Calculated properties

DFT (r2SCAN) run on Cu substituting for Ru at the coincidence interface of RuAl(110) with Si-terminated 3C-SiC(111), most stable site, one solute atom per 1.64 nm², matched at 13:20 surface cells, rotated by 16.1°, SiC strained by 0.8% and -1.3% (remark: an idealized interface, with no sites tried inside the SiC; the host has moments that may be an artifact) finished: Voronoi volume of the Cu solute = 14.0 Å3